DFT (r2SCAN) predicts that the 11 O atoms (those within 4 Å of the defect) at an O vacancy (charge +2; the missing O was bonded to 1 In and 2 Zn; nearest metals Zn at 1.9 Å, Zn at 2.2 Å, Zn at 2.6 Å, In at 3.0 Å and In at 3.4 Å) in amorphous In-Ga-Zn oxide (In:Ga:Zn = 1:1:4) (remark: not checked against measurements; a learned potential made the glass; without the cell's charged background, about 0.2 eV higher per unit of positive charge) has a mean O 1s binding energy shift in the initial-state approximation, relative to the same atoms without the defect of -0.12 eV. hybrid DFT (HSE06) gives a complex of a H interstitial defect and Hf at the Al position in theta-Al2O3 (space group C2/m) (in its lowest form at each charge) (remark: the pair may not be bound; not checked against measurements) a relaxation volume for q = +2, E_F at the VBM of 14.7 Å3, a relaxation volume ΔV_rel of the +2 charge state, Fermi energy at the conduction band edge of 29.2 Å3, a ∂E^f/∂ε_biax, (001) plane, tensile ε > 0, q = +2, E_F = VBM of -289 meV/% and a strain sensitivity of the charged-state formation energy at the VBM, q = +2, uniaxial tensile stress along [100], signed per unit tensile strain of -74 meV/%. transition-state theory on rev-vdW-DF2//r²SCAN+rVV10 gives the ligand transfer O* + SOF2 → O-SOF* + F*, which hands F to a top Mo atom (originally bonded to 6 O) on adsorbate-free α-MoO3(010) (1.29 nm² cell) (remark: not checked against measurements; the slab may be too thin) a log10 of the reaction rate per free site (s⁻¹) from the gas at 1 Torr and 150 °C of -15.5, a log10 of the reaction rate per free site (s⁻¹) from the gas at 1 Torr and 250 °C of -12.3, a log10 of the reaction rate per free site (s⁻¹) from the gas at 1 Torr and 350 °C of -10.1, a log10 k_ads→TS (s⁻¹) at 150 °C, adsorbed state as reactant of -5.7 and a log10 k_ads→TS (s⁻¹) at 250 °C, adsorbed state as reactant of -2.3. DFT (r2SCAN) predicts that an In atom (bonded to 5 O; to 6 O without the defect; 2.48 Å from the defect) at an O vacancy (charge +2; the missing O was bonded to 4 In; nearest metals In at 2.3 Å, In at 2.5 Å, In at 2.5 Å, In at 3.1 Å and In at 3.6 Å) in amorphous In-Ga-Zn oxide (In:Ga:Zn = 10:1:1) (remark: not checked against measurements; a learned potential made the glass; without the cell's charged background, about 0.2 eV higher per unit of positive charge; with the core hole its sign may differ) has an In 1s binding energy shift in the initial-state approximation, relative to the In mean in the pristine film of 0.27 eV and a change in the atom's initial-state In 1s binding energy on introducing the defect of 0.39 eV. harmonic transition-state theory on optB88-vdW//rev-vdW-DF2 predicts that *RhH(PF3)4 → *Rh(PF3)4 + *H on CO*-precovered Rh(111), 5.7 CO* nm⁻² (1.57 nm² cell) (remark: the same calculation in rev-vdW-DF2 missed its lab check on clean surfaces' barriers; may be too fast, as any rise to the separated fragments isn't counted) has a lg(k_fwd/s⁻¹) at 200 °C of 10.9, a lg(k_fwd/s⁻¹) at 300 °C of 11.3 and a lg(k_fwd/s⁻¹) at 400 °C of 11.5. LDA on r²SCAN+rVV10 geometries predicts that a t-Hf0.5Zr0.5O2 (101) slab in vacuum (P42/nmc, 6 cation layers) (indexed on a 3.6 × 3.6 × 5.2 Å cell, Hf and Zr in alternate planes, with 2 H2O taken up on each face, doped with 2 La for Hf and 1 O vacancy per 45 Å² cell, dopants in the middle layers) (remark: not checked against measurements; the doped film is only metastable) has an energy to incorporate lanthanum from hexagonal La2O3 while expelling monoclinic HfO2 of -0.055 eV per La. r²SCAN on r²SCAN+rVV10 geometries predicts that a C atom (in C2H5Zn; bonded to 3 H and C) of the adsorbed product of the step ZnEt2 → ZnEt* + Et* on bare InAs (110) substrate (coverage 0.64 per nm²) (remark: the product may have lower forms) has a ground-state Bader charge of C of 0.07 e, a Bader charge on C in the core-hole state, including the charge of the hole of -1.07 e and a gain in QTAIM electron population of the adsorbate due to the core hole (exaggerates the charge transfer) of 0.24. ωB97M-V/SMD//B3LYP-D4 predicts that the wet-etch step in which OH⁻(aq) breaks the Si-Si bond of Si(OH)3-Si(SiH3)2GeH3 (cluster model of SiGe) (3 further explicit waters, etchant at 1 mol/L, associative path) (remark: this method missed its lab check) has a ΔE_el(separated reactants → reactant complex) of -104.1 kJ mol⁻¹, an electronic energy of TS1 (Si–O bond formation and H transfer) relative to the separated reactants of -47.8 kJ mol⁻¹, a relative electronic energy of the first intermediate (adduct, separated reactants = 0) of -80.5 kJ mol⁻¹, an electronic energy of the second transition state (Si–Si bond breaking) with respect to the isolated reactants of -80.9 kJ mol⁻¹, an E_elec rel. to isolated reactants (2nd intermediate, bond broken, new group on centre) of -136.7 kJ mol⁻¹ and an electronic energy ΔE of the third TS (transfer of H) measured from the isolated reactants of -95.2 kJ mol⁻¹. r²SCAN ΔSCF predicts that Si on Hf's site next to interstitial Cu in monoclinic HfO2 (space group P21/c) (charge +1, atom: Cu with 5 O at 1.93 to 2.21 Å, 1 Si at 2.34 Å and 1 Hf at 2.80 Å, part of the defect) (remark: such values missed their lab check, which had only other elements) has a Cu 2p core-level binding energy shift relative to substitutional Cu on the Hf site in charge state -3 of 2.52 eV, an initial-state term of ΔE_B(Cu 2p) (reference: Cu on the Hf site, defect charge -3) of 2.86 eV and a Cu 2p XPS shift due to final-state effects (referenced to copper substituting for hafnium in the -3 charge state) of -0.34 eV. hybrid DFT (HSE06) predicts that As on N's site next to Cd on Ga's site in wurtzite GaN (space group P63mc) (in its lowest form at each charge) (remark: the pair may not be bound; not checked against measurements) has a relaxation volume for q = -1, E_F at the VBM of 25.1 Å3, a relaxation volume ΔV_rel of the -1 charge state, Fermi energy at the conduction band edge of 19.0 Å3, a ∂E^f/∂ε_biax, (001) plane, tensile ε > 0, q = -1, E_F = VBM of -496 meV/% and a strain sensitivity of the charged-state formation energy at the VBM, q = -1, uniaxial tensile stress along [100], signed per unit tensile strain of -168 meV/%. optB88-vdW//rev-vdW-DF2 gives the reaction SiH* → H* + Si* on Si-terminated Mo3Si(110) precovered with 8.9 C per nm² (1.35 nm² cell) (remark: the same calculation in rev-vdW-DF2 missed its lab check on clean surfaces' barriers; the surface itself rearranges; the layer rearranges into a higher form than its reference, and a lower one may exist; the barrier may be far too high, as the path may not begin at the reactant's lowest pose; may include a further rebuilding of the surface) an E_a from the adsorbed reactant of 1.02 eV. DFT (r2SCAN) predicts that an As vacancy near the interface of Al2O3 on an As-terminated In0.5Ga0.5As(001) surface (1.1 Å into the In0.5Ga0.5As from interface 1, the upper As-terminated (001) face of In0.5Ga0.5As against Al2O3, at a site bonded to 1 Al + 1 Ga + 1 In, Fermi level at the VBM of In0.5Ga0.5As, against grey As) (remark: one site in one model; not checked against measurements) has a defect formation energy in charge state -1 of 2.36 eV. G0W0@ωB97X-D3(BJ)//ωB97X-D3(BJ) predicts that gaseous Rh(C5Me5)(CO) (name: carbonyl(pentamethylcyclopentadienyl)rhodium) (remark: not checked against measurements; a ground state's spin is unsure) has an IE of occupied level 7, numbered from the top with degenerate levels merged of 11.8 eV, an IE of occupied level 8, numbered from the top with degenerate levels merged of 12.7 eV, an IE of occupied level 9, numbered from the top with degenerate levels merged of 13.1 eV, an IE of occupied level 10, numbered from the top with degenerate levels merged of 13.4 eV, an IE of occupied level 11, numbered from the top with degenerate levels merged of 14.0 eV and an IE of occupied level 12, numbered from the top with degenerate levels merged of 14.5 eV. PBE0-D3(BJ)//ωB97X-D3(BJ) gives the bimolecular gas-phase addition [Nb((CH3)3CN)(N(CH3)2)3] + CH3OH → [Nb((CH3)3CNH)(N(CH3)2)3(CH3O)] (remark: not checked against measurements) a ΔH_rxn at 298 K of -70.8 kJ mol⁻¹. binary-encounter-Bethe (BEB) theory on Hartree-Fock orbitals with an ωB97M-V threshold predicts that gaseous SiCpMe (name: (cyclopentadienyl)(methyl)silicon) (remark: this method missed its lab check) has a maximum of the total ionization cross section σ_ion(E) for electron collisions of 17.7 Å². DFT (LDA) predicts that layered hexagonal (held flat) AlN with Sr on 12.5% of the cation sites and Sn on 12.5% of the cation sites (stress-free, one quasi-random Al36Sr6Sn6N48 cell) (remark: not checked against measurements) has an energy relative to the wurtzite-type (B4) structure of 234.2 meV per formula unit.